Computed values

1. monoclinic NbO10V3 [#7]: r2SCAN+U calculated E_gap 1.98 eV
2. TlAgAlF7 [Imma]: HSE06 calculated E_gap 2.69 eV
3. orthorhombic AgAs3Si2 [#44]: HSE06 calculated E_gap 0.08 eV
4. PbBi12O20 [I23]: DD-RSH-CAM with spin-orbit coupling calculated E_gap 3.84 eV
5. trigonal DyGaTe [#164]: r2SCAN+rVV10 (remark: 4f levels left out) calculated E_gap 0.00 eV
6. tetragonal Al2Se4Te [#87]: HSE06 calculated E_gap 2.19 eV
7. monoclinic Ga2P4Sr3 [#15]: G0W0 with spin-orbit coupling calculated E_gap 2.04 eV
8. triclinic ordered Hf0.875Ti0.125O2 [#1]: DD-r2SCANH with spin-orbit coupling calculated E_gap 5.35 eV
9. trigonal Al2CS [#164]: HSE06+D3 calculated E_gap 3.37 eV
10. monoclinic BiSe3Te [#11]: r2SCAN+rVV10 calculated E_gap 0.00 eV
11. trigonal AsBa2BiF5Tl [#156]: HSE06 calculated E_gap 0.87 eV
12. trigonal Mg3Sb2 (magnesium antimonide) [#164]: r2SCAN calculated E_gap 0.60 eV; vs expt.: band gap 0.82 eV (α, 298 K)
13. triclinic Al5CsMg6Te14 [#1]: HSE06 calculated E_gap 3.01 eV
14. tetragonal AsCrFeO3Sr2 [#129]: HSE06 calculated E_gap 1.19 eV
15. monoclinic AgAl4K3O8 [#14]: HSE06 calculated E_gap 4.07 eV
16. tetragonal F8SSi [#81]: HSE06+D3 calculated E_gap 7.47 eV
17. orthorhombic AlC4N8NaSr2 [#50]: HSEsol calculated E_gap 5.04 eV
18. KBeZn12 [Fm-3c]: MS2 calculated E_gap 0.00 eV
19. monoclinic Ag3AuCu8O6 [#12]: r2SCAN+U calculated E_gap 0.85 eV
20. Si7C9 [P3m1]: HSE06 calculated E_gap 2.71 eV
21. orthorhombic Y2W3O12 (yttrium tungstate) [#60]: r2SCAN0 calculated E_gap 6.99 eV
22. monoclinic (NO)(PF6) (nitrosonium hexafluorophosphate) [#4]: HSE06 calculated E_gap 4.81 eV
23. Be5O5H [Cm]: DD-r2SCANH calculated E_gap 10.05 eV
24. cubic Co6CuFe [#225]: r2SCAN calculated E_gap 0.00 eV
25. monoclinic F6MnZn2 [#12]: r2SCANh calculated E_gap 3.74 eV
26. orthorhombic BaLaN3Nb2O3 [#26]: HSE06 calculated E_gap 2.56 eV
27. orthorhombic Ga2Ge3Ir4Zn [#18]: HSE06 calculated E_gap 0.00 eV
28. tetragonal K3O12RbTa4 [#123]: DD-RSH-CAM with spin-orbit coupling calculated E_gap 4.52 eV
29. trigonal InMg2SbTe2 [#156]: r2SCAN+rVV10 calculated E_gap 1.15 eV
30. Rb2Li2Mg3H4F6 [I4/mmm]: HSE06 calculated E_gap 6.14 eV
31. cristobalite-type phosphorus oxynitride [#24]: GW (G0W0@r2SCAN) calculated E_gap 8.06 eV
32. monoclinic As2OsP2 [#14]: HSE06 calculated E_gap 0.82 eV